DFT results

Within harmonic transition-state theory on optB88-vdW//rev-vdW-DF2, the surface reaction COOH_ads → COH_ads + O_ads on single-crystal Ir(100) (remark: the same calculation in rev-vdW-DF2 missed its lab check on barriers) is found to have a log10(k1/s⁻¹), forward step, T = 200 °C of 4.3, a log10(k1/s⁻¹), forward step, T = 300 °C of 5.8, a log10(k1/s⁻¹), forward step, T = 400 °C of 6.8 and a log10 kb (s⁻¹ per site, unit coverages) at 300 °C of 7.1.
the reaction Ta(CH3O)5(NH)* + H* → Ta(CH3O)4(NH)* + CH3OH* on N-terminated ε-TaN(10-11) was studied in harmonic transition-state theory on r2SCAN+rVV10//rev-vdW-DF2 (remark: the same calculation in rev-vdW-DF2 missed its lab check on barriers; a much lower path may exist; further bonds break past the saddle), where its log10 of the forward rate constant in s⁻¹ at 200 °C, per site at unit coverages equals -10.2, its log10 of the forward rate constant in s⁻¹ at 300 °C, per site at unit coverages equals -6.1, its log10 of the forward rate constant in s⁻¹ at 400 °C, per site at unit coverages equals -3.2 and its log10 kb (s⁻¹ per site, unit coverages) at 300 °C equals -1.8.
Within HISS, a missing oxygen atom with 2 added fluorine atoms near the In₀.₅Ga₀.₅As(110)/Al₂O₃ interface (interface 1: top In₀.₅Ga₀.₅As(110) face/a-Al₂O₃, site 0.3 Å into the Al₂O₃) (remark: one site in one model; includes a wider rearrangement of the stack; the carrier is trapped on other atoms nearby; not checked against measurements) is found to have an Eb relative to 2 isolated F atoms (Eb > 0 if bound), EF at the valence band maximum of In₀.₅Ga₀.₅As of 9.59 eV.
Within PBEsol on r2SCAN+rVV10 geometries, a shorted ferroelectric capacitor with P4mm PbZr₀.₅Ti₀.₅O₃(001) meeting the terminal Ir plane of IrAl(001) at both interfaces (17 cation planes thick, ending in (Zr,Ti)O2, ordered alloy, CsCl-type IrAl strained to fit the film, abrupt single-domain model) (remark: not checked against measurements; the electrode is strained by up to 5.7%; sensitive to the k-mesh; carriers spilled into the film in r2SCAN+rVV10, so barriers and fields reflect a pinned band edge, not the interface) is found to have a through-thickness electric field in the film (positive along P, negative against it) of -3.5 MV/cm.
The Sc(Pt) defect in platinum dialuminide (PtAl₂) (Fm3̄m, No. 225) (Δμi ≤ 0 and vacancy E_f ≥ 0 as the only bounds on the rich limits, no limits from other compounds) was studied in RPBE on r2SCAN geometries (remark: not checked against measurements), where its defect formation energy of dissolved Sc, Pt-rich chemical potentials, bulk Sc reference equals 3.94 eV and its defect formation energy of dissolved Sc, Al-rich chemical potentials, bulk Sc reference equals 1.30 eV.
Within r2SCAN with a full core hole, the O atom (of those within 4 Å) whose 1s level changes most at an O vacancy (charge +2) in indium zinc oxide (amorphous, 1 In per 3 Zn) (remark: such values missed their lab check; a learned potential made the glass; some sites include a lasting rearrangement of the glass) is found to have an arithmetic mean of the oxygen K-edge onsets of 34 sites (defined at 0.25 Mb, 1 eV spectral broadening, energy axis calibrated with the measured ZnO peak) of 531.58 eV, a lowest site-resolved O K-edge NEXAFS onset (34 sites, threshold of 0.25 Mb, spectra broadened by 1 eV and calibrated to the experimental peak of ZnO) of 530.90 eV, an O K-edge XANES onset energy (maximum across 34 sites, 0.25 Mb cross-section criterion, 1 eV broadening, energy scale aligned with the measured ZnO peak) of 532.10 eV, a standard deviation (1σ) of the O K-edge absorption onset over 34 sites of 0.28 eV, an O K-edge absorption onset averaged over the 8 sites bonded to 2 In and 2 Zn (0.25 Mb threshold, 1 eV broadening, calibrated to the measured ZnO peak) of 531.53 eV and an O K-edge absorption onset averaged over the 14 sites bonded to 1 In and 3 Zn (0.25 Mb threshold, 1 eV broadening, calibrated to the measured ZnO peak) of 531.75 eV.
An O atom (bonded to 2 In and 1 Ga at 1.81 to 2.10 Å) in amorphous 2:3:1 indium-gallium-zinc oxide (undefected host, quenched structure no. 3) was studied in LAK on r2SCAN geometries (remark: such values missed their lab check; a learned potential made the glass), where its C_Q(¹⁷O) equals 5.20 MHz.
Within r2SCAN with half a core hole, an O atom (neighbours Ga at 1.87 Å (which has 5 O), Ga at 1.88 Å (4 O), Ga at 1.96 Å (4 O); 2.87 Å from the defect) at an O vacancy (charge +2; the missing O was bonded to 2 In and 2 Ga; nearest metals Ga at 2.0 Å, In at 2.4 Å, In at 3.0 Å, Ga at 3.1 Å and In at 3.3 Å) in indium gallium oxide (amorphous, 1 In per 5 Ga) (remark: such values missed their lab check; a learned potential made the glass; includes a lasting rearrangement of the glass) is found to have an O K-edge NEXAFS onset shift referenced to the same atom without the defect of 0.59 eV and a change in oxygen K-edge X-ray absorption centroid energy from that of the same atom without the defect of 0.21 eV.
the gas-phase dissociation V(OH)(OEt)3 → V(OEt)3 + OH was studied in PBE0-D3(BJ)//ωB97X-D3(BJ) (remark: not checked against measurements), where its D_0 equals 3.87 eV.
Within r2SCAN, platinum interstitial in amorphous Al₂O₃ (charge state +3, averaged over the lowest-energy site in each cell) (remark: this method missed its lab check; a learned potential made the glass) is found to have a shortest Pt–X distance (X = any atom) of 1.96 Å.
The O(F)-V(F) associate in fluorite calcium fluoride (charge -1, C2v symmetry, local vibrational mode: the highest of 3) was studied in r2SCAN, where its ω_harm equals 477 1/cm and its harmonic vibrational frequency with ¹⁸O substituted for ¹⁶O at the defect O atom equals 459 1/cm.
Within HSE06, Hf on Ga's site next to a vacancy of O in β-Ga2O3 (C2/m) (on the Ga site with 6 O neighbours at a mean 2.00 Å and the O site with 4 Ga neighbours at a mean 2.01 Å, net spin 1 μB at charge +2 and 0 μB at charge +1, in a metastable form at charge +2 and +1) (remark: one charge is never the lowest (negative U); the pair isn't bound at some charges; such energies were too low in their lab check) is found to have an Eem for electron capture at q = +2 (vertical, if radiative) of 0.71 eV and a vertical defect-to-conduction-band transition energy, initial charge +1 of 3.15 eV.
One impact of a neutral 25 eV Ar atom on Si(111) surface terminated by one H per top-layer Si, after replacement of 5.2 per nm² of the H by Br (at normal incidence onto a 0 K slab, aimed 0.1 Å from the highest Si, flight line 0.11 Å from H (1.5 Å above the top) and 0.10 Å from Si (at the top), depth below the top host atom, heights above it negative) was studied in r2SCAN molecular dynamics (remark: one trajectory, not a mean), where its distance between the projectile and the closest atom at time 35.3 fs equals 1.94 Å, its distance between the projectile and the closest atom at time 47.2 fs equals 2.06 Å, its distance between the projectile and the closest atom at time 154.3 fs equals 2.54 Å, its distance between the projectile and the closest atom at time 260.7 fs equals 2.96 Å, its distance between the projectile and the closest atom at time 300.9 fs equals 3.44 Å and its distance between the projectile and the closest atom at time 357 fs equals 4.16 Å.
The Re(Sc) defect in ScAl (Pm3̄m, No. 221) was studied in optB86b-vdW on r2SCAN geometries (remark: not checked against measurements), where its heat of solution of rhenium (references: bulk Re and bulk Sc) equals 1.80 eV.
A suspended (101)-oriented film, 1.27 nm in thickness, of Os₂Al₃ (I4/mmm, No. 139) (21 atomic layers, symmetric Al termination, as-cut d12 = 0.59 Å to the subsurface Al layer, T = 300 K, I ∥ [11̄1̄]) was studied in RPBE on rescaled r2SCAN geometries (remark: not checked against measurements; functionals differ widely on its moments), where its ballistic conductance per unit width G/W equals 4.52 G₀/nm, its ballistic conductance per unit cross-sectional area equals 0.272 ×10¹⁵ S/m², its (G_bal/A)/(G_bal/A)_bulk equals 0.908, its (σ/τ)/(σ/τ)_bulk at equal constant τ equals 0.646 and its majority-spin fraction of the ballistic conductance equals 46 %.
An O atom (bonded to 4 Zn; 3.65 Å from the defect) at interstitial H (charge +1; as a hydroxyl; nearest metals Zn at 2.5 Å, Zn at 2.6 Å, Zn at 2.6 Å, Zn at 2.7 Å and Zn at 2.7 Å) in gallium zinc oxide (amorphous, 1 Ga per 5 Zn) was studied in HSE06 on r2SCAN geometries (remark: such values missed their lab check; a learned potential made the glass; includes a lasting rearrangement of the glass), where its C_Q(¹⁷O) equals -2.41 MHz.